First-principles data

[HSE06 hybrid DFT] wurtzite AlN in P63mc, Be on Al's site next to Li on Al's site, charge -1, spin 1, about C1 symmetry: net spin on all the Al atoms = 0.01 electrons, net spin on all the Be atoms = -0.01 electrons, net spin on all the Li atoms = 0.07 electrons, net spin on all the N atoms = 1.93 electrons
[HSE06 hybrid DFT] α-alumina in #167, Cl–C complex (ClO–CO), charge 0, spin 1/2, about C1 symmetry: net spin on all the Al atoms = 0.10 electrons, net spin on all the C atoms = 0.73 electrons, net spin on all the Cl atoms = 0.06 electrons, net spin on all the O atoms = 0.11 electrons
[PBEsol on HSE06 geometries] 4H-silicon carbide, B–Al complex (BSi–AlSi), 4H polytype, charge -1, spin 1/2, on the hexagonal site of Si and the quasi-cubic site of Si, about Cs symmetry: net spin on all the Al atoms = 0.01 electrons, net spin on all the B atoms = 0.01 electrons, net spin on all the C atoms = 0.90 electrons, net spin on all the Si atoms = 0.08 electrons
[DD-PBE0 on HSE06 geometries] α-quartz silica, Ga–Al complex (GaSi–AlSi), charge -1, spin 1/2, about C1 symmetry: net spin on all the Al atoms = -0.01 electrons, net spin on all the Ga atoms = -0.01 electrons, net spin on all the O atoms = 1.01 electrons, net spin on all the Si atoms = 0.00 electrons
[DD-PBE0 on HSE06 geometries] HfZrO4 in Pc, Al on Zr's site next to Al on Zr's site, polar orthorhombic phase, Hf and Zr in alternate (001) planes, charge -1, spin 1/2, about C1 symmetry (remark: this charge is never the stable one): net spin on all the Al atoms = -0.01 electrons, net spin on all the Hf atoms = -0.01 electrons, net spin on all the O atoms = 1.02 electrons, net spin on all the Zr atoms = 0.00 electrons
[HSE06 hybrid DFT] m-zirconia, H–Al complex (Hᵢ–Al_Zr), charge +1, spin 1/2, about C1 symmetry (remark: a lower, rearranged state exists): net spin on all the Al atoms = 0.00 electrons, net spin on all the H atoms = 0.00 electrons, net spin on all the O atoms = 1.04 electrons, net spin on all the Zr atoms = -0.04 electrons